Calculated properties

According to r2SCAN, BaGa$_{2}$Ge$_{2}$Sr (No. 194) has a V$_{zz}$(Ge) of -2.64 ×10²¹ V/m², an EFG asymmetry (Ge) of 0.00, a magnitude of the Ge quadrupole coupling constant of 12.5 MHz and a position of the highest-frequency peak in the germanium NQR spectrum of 2.08 MHz.
At the r²SCAN+U+rVV10 level, TlAgMnBr5 (C2/c) shows a V$_{zz}$(Tl) of 9.58 ×10²¹ V/m², an EFG asymmetry (Tl) of 0.26, a V$_{zz}$(Ag) of 3.33 ×10²¹ V/m², an EFG asymmetry (Ag) of 0.68, a V$_{zz}$(Mn) of 0.76 ×10²¹ V/m² and an EFG asymmetry (Mn) of 0.59.